DFT results

A (103)-oriented surface of CeMoN2 in #62 was studied in r2SCAN, where its work function equals 3.26 eV.